When a surface Hf atom (bonded to 4 O, and to Cl of the adsorbate; 0.8 Å below the adsorbate-free surface's top heavy atom) beside intact adsorbed AlMe2Cl on clean (001) face of HfO2 in the monoclinic phase (surface coverage 0.95 nm⁻²) is calculated with r2SCAN ΔSCF on r2SCAN+rVV10 geometries (remark: its lab check passed, but had no case like this; the surface is metastable, as it has a lower form; a bond of the surface opens; less sure for a transition metal in a compound), the Hf 4f7/2 binding energy shift relative to the substrate peak is 0.02 eV, the Hf 4f7/2 initial-state shift vs. the substrate line is -0.16 eV and the Hf 4f7/2 core-level shift from the substrate line (final-state part only) is 0.18 eV.